FeGa3 (space group P42/mnm), Pb substituting for Ga (2-fold site), 8.33% Pb; DFT-LDA (remark: doubtful: the moment doesn't fit the electron count, so bands are partly filled on this k-mesh); calculated energy of the lowest unoccupied state relative to the highest occupied state: 0.000 eV
In6GaPAs6 (space group Imm2), neutral Ga-on-As antisite (site 4 of 6), 28-atom cell; r2SCAN meta-GGA; calculated energy of the lowest unoccupied state relative to the highest occupied state: 0.000 eV
MgVO3 (space group Cmcm); PBEsol+U; calculated energy of the lowest unoccupied state relative to the highest occupied state: 2.571 eV
rhombohedral Cd₇ZnS₇Te (space group No. 160), Ga on the Cd site (site 4 of 7), 1/21 substitution; DFT (PBEsol); calculated energy of the lowest unoccupied state relative to the highest occupied state: 0.000 eV
trigonal SrRu₂O₆ (space group No. 162), F on the O site, 1/18 substitution; MS1; calculated energy of the lowest unoccupied state relative to the highest occupied state: 0.146 eV
Hf₃Ti₂Se₈Te₂, Sb on the Se site (site 1 of 8) in a sheet, 1/16 substitution; r2SCAN meta-GGA; calculated energy of the lowest unoccupied state relative to the highest occupied state: 0.000 eV
monoclinic In₄NPAs₂ (space group No. 6), Zn on the In site (site 1 of 4), 1/16 substitution; HSE06 hybrid DFT; calculated energy of the lowest unoccupied state relative to the highest occupied state: 0.000 eV
chalcopyrite CdGeAs₂ (space group No. 122); DFT-LDA; calculated energy of the lowest unoccupied state relative to the highest occupied state: 0.193 eV
monoclinic In₃Ga₄PAs₆ (space group No. 8), Ge on the As site (site 5 of 6), doped with 5.56% germanium; PBEsol+D3(BJ); calculated energy of the lowest unoccupied state relative to the highest occupied state: 0.000 eV
Cd3Zn3Se2Te4 (space group P3m1), Ga substituting for Cd (site 1 of 3), 1 in 12; DFT-LDA; calculated energy of the lowest unoccupied state relative to the highest occupied state: 0.000 eV
Mn3Al9Si (space group P63/mmc); DFT (PBEsol) (remark: doubtful: the moment doesn't fit the electron count, so bands are partly filled on this k-mesh); calculated energy of the lowest unoccupied state relative to the highest occupied state: 0.000 eV
monoclinic In₅AlAs₆ (space group No. 6); PBEsol+D3(BJ); calculated energy of the lowest unoccupied state relative to the highest occupied state: 0.024 eV